Q: What does PBEsol+SOC give for hexagonal Y3AuIn5 [No. 189]?
A: The D(E) averaged from about 0.2 eV below to about 0.2 eV above EF is 0.456 states/eV per atom.

Task: estimate the DFT (r2SCAN) result for monoclinic La5Si4 [No. 12].
Answer: D(E) averaged from about 0.2 eV below to about 0.2 eV above EF 0.762 states/eV per atom

Q: What does AM05 give for monoclinic ScBiS2 [No. 15]?
A: The D(E) averaged from about 0.2 eV below to about 0.2 eV above EF is 0.134 states/eV per atom.

Q: What does DFT (PBEsol) give for orthorhombic La4CuAg5 [No. 38]?
A: The D(E) averaged from about 0.2 eV below to about 0.2 eV above EF is 0.843 states/eV per atom, the arithmetic mean of the Voigt and Reuss shear moduli is 16.69 GPa, the Young's modulus (Voigt–Reuss–Hill average) is 45.55 GPa, the Poisson's ratio from the Hill-averaged bulk and shear moduli is 0.365, the vL (polycrystal) is 3.153 km/s and the transverse elastic wave velocity in the polycrystal is 1.454 km/s.

Q: What does DFT (PBEsol) give for rhombohedral RuNi3Ti3Al [No. 160]?
A: The D(E) averaged from about 0.2 eV below to about 0.2 eV above EF is 0.915 states/eV per atom.

Task: estimate the DFT (r2SCAN) result for Ti5Ta [P-62m] (+2.4% uniaxial strain along [0001], other dimensions held).
Answer: D(E) averaged from about 0.2 eV below to about 0.2 eV above EF 1.385 states/eV per atom, strain energy 6.993 meV atom⁻¹ and uniaxial stress σ (positive in tension) 5.019 GPa

Task: estimate the WC result for tetragonal Bi2LaAlO6 [No. 123].
Answer: D(E) averaged from about 0.2 eV below to about 0.2 eV above EF 0.084 states/eV per atom

Q: What does rMS-RPBEl give for orthorhombic PbHgTe2 [No. 38] (external pressure of 4 GPa)?
A: The D(E) averaged from about 0.2 eV below to about 0.2 eV above EF is 0.437 states/eV per atom and the avg. Fermi velocity vF is 5.016 10⁵ m/s.

Q: What does rVV10 give for orthorhombic TaS2 (tantalum disulfide) [No. 42] (keeping the TaSe2 lattice)?
A: The D(E) averaged from about 0.2 eV below to about 0.2 eV above EF is 0.951 states/eV per atom and the avg. Fermi velocity vF is 2.044 10⁵ m/s.

Q: What does HSEsol give for MoPtCo [P21/m]?
A: The D(E) averaged from about 0.2 eV below to about 0.2 eV above EF is 0.490 states/eV per atom, the spin polarization ratio near the Fermi energy is -19.29 % and the max. atomic spin moment ms is 1.887 Bohr magnetons.

Task: estimate the TM result for Sc4Y3Te [Cmmm].
Answer: D(E) averaged from about 0.2 eV below to about 0.2 eV above EF 1.560 states/eV per atom

Q: What does WC give for tetragonal Nb5Pd2 [No. 139]?
A: The D(E) averaged from about 0.2 eV below to about 0.2 eV above EF is 0.912 states/eV per atom.

Task: estimate the DFT (PBEsol) result for La4SnSe3 [I4/mmm] (-2.25% uniaxial strain along [110]).
Answer: D(E) averaged from about 0.2 eV below to about 0.2 eV above EF 0.444 states/eV per atom, strain energy 3.069 meV atom⁻¹ and uniaxial stress σ (positive in tension) -1.494 GPa

Q: What does DFT (r2SCAN) give for hexagonal WPt3 [No. 194]?
A: The D(E) averaged from about 0.2 eV below to about 0.2 eV above EF is 0.557 states/eV per atom.

Q: What does vdW-DF2 give for ZrNi5As [P4/mmm]?
A: The D(E) averaged from about 0.2 eV below to about 0.2 eV above EF is 0.506 states/eV per atom.

Task: estimate the DFT (r2SCAN) result for Co3CuAl4 [P4/mmm].
Answer: D(E) averaged from about 0.2 eV below to about 0.2 eV above EF 0.358 states/eV per atom

Task: estimate the DFT (r2SCAN) result for β-uranium disilicide (biaxial ε∥ = +1%, (10-10) plane).
Answer: D(E) averaged from about 0.2 eV below to about 0.2 eV above EF 1.201 states/eV per atom, avg. Fermi velocity vF 2.080 10⁵ m/s, spin polarization ratio near the Fermi energy 57.43 %, max. atomic spin moment ms 2.005 Bohr magnetons, strain energy 1.952 meV atom⁻¹ and average in-plane normal stress (+ tensile, − compressive) -0.345 GPa

Q: What does SOGGA give for rhombohedral Rb2KHg3Bi2 [No. 166]?
A: The D(E) averaged from about 0.2 eV below to about 0.2 eV above EF is 0.760 states/eV per atom.

Q: What does HSEsol give for MgAuSb [F-43m] (-2% biaxial strain in the (001) plane)?
A: The D(E) averaged from about 0.2 eV below to about 0.2 eV above EF is 0.086 states/eV per atom, the strain energy is 4.796 meV atom⁻¹ and the average in-plane normal stress (+ tensile, − compressive) is -1.875 GPa.

Q: What does DFT (r2SCAN) give for MoPt3Cu2 [P4/mmm] (+1% biaxial strain in the (001) plane, other dimensions held)?
A: The D(E) averaged from about 0.2 eV below to about 0.2 eV above EF is 0.587 states/eV per atom, the strain energy is 4.347 meV atom⁻¹ and the average in-plane normal stress (+ tensile, − compressive) is 4.924 GPa.

Q: What does DFT (PBEsol) give for hcp niobium [No. 194]?
A: The D(E) averaged from about 0.2 eV below to about 0.2 eV above EF is 1.335 states/eV per atom and the avg. Fermi velocity vF is 5.072 10⁵ m/s.

Q: What does DFT (LDA) give for rock-salt indium arsenide [No. 225] (external pressure of 4 GPa)?
A: The D(E) averaged from about 0.2 eV below to about 0.2 eV above EF is 0.507 states/eV per atom and the avg. Fermi velocity vF is 9.175 10⁵ m/s.

Q: What does DFT (PBEsol) give for orthorhombic Sc2Ga3 [No. 71] (biaxially strained by +1.5% in the (100) plane, cell otherwise fixed)?
A: The D(E) averaged from about 0.2 eV below to about 0.2 eV above EF is 0.741 states/eV per atom.

Q: What does WC give for SrCd2Sb2 [P-3m1]?
A: The D(E) averaged from about 0.2 eV below to about 0.2 eV above EF is 0.035 states/eV per atom.

Q: What does DFT (LDA) give for tetragonal Pd3Zn2In [No. 123] (uniaxial strain ε = -3.6% along [100])?
A: The D(E) averaged from about 0.2 eV below to about 0.2 eV above EF is 0.308 states/eV per atom.

Q: What does PBEsol+SOC give for monoclinic Ti2CoAl4 [No. 8]?
A: The D(E) averaged from about 0.2 eV below to about 0.2 eV above EF is 0.731 states/eV per atom.

Task: estimate the OFR2 result for tetragonal Sc4CSb2 [No. 139].
Answer: D(E) averaged from about 0.2 eV below to about 0.2 eV above EF 0.913 states/eV per atom

Q: What does LDA (VWN) give for tetragonal Ir2CoNiAl4 [No. 99]?
A: The D(E) averaged from about 0.2 eV below to about 0.2 eV above EF is 0.431 states/eV per atom, the spin polarization ratio near the Fermi energy is 5.53 % and the max. atomic spin moment ms is 0.326 Bohr magnetons.

Task: estimate the hybrid DFT (HSE06) result for monoclinic Co2Pt2Cu3 [No. 12] (biaxial ε∥ = -0.75%, (001) plane).
Answer: D(E) averaged from about 0.2 eV below to about 0.2 eV above EF 0.312 states/eV per atom, spin polarization ratio near the Fermi energy -26.21 % and max. atomic spin moment ms 2.326 Bohr magnetons

Task: estimate the PBEsol+D3(BJ) result for cubic P (phosphorus) [No. 229].
Answer: D(E) averaged from about 0.2 eV below to about 0.2 eV above EF 0.462 states/eV per atom and avg. Fermi velocity vF 16.16 10⁵ m/s

Task: estimate the DFT (r2SCAN) result for TiVInC [P63mc].
Answer: D(E) averaged from about 0.2 eV below to about 0.2 eV above EF 0.595 states/eV per atom, arithmetic mean of the Voigt and Reuss shear moduli 94.80 GPa, Young's modulus (Voigt–Reuss–Hill average) 231.4 GPa, C11 249.8 GPa, C12 47.99 GPa and C13 97.52 GPa

Task: estimate the DFT (r2SCAN) result for tetragonal VRh8 [No. 139] (external pressure of 3 GPa).
Answer: D(E) averaged from about 0.2 eV below to about 0.2 eV above EF 1.002 states/eV per atom